Q: What does DFT (PBEsol) give for a single Co adatom on Ru(0001) with Sn in a quarter of its top layer (remark: the added element's arrangement is assumed)?
A: The distance to the nearest Ru atom (at its lowest site) is 2.33 Å, the height above the clean surface's outermost atom (at its lowest site) is 1.13 Å, the Bader charge (at its lowest site) is 0.08 e and the magnitude of its Hirshfeld spin moment (at its lowest site) is 1.71 μB.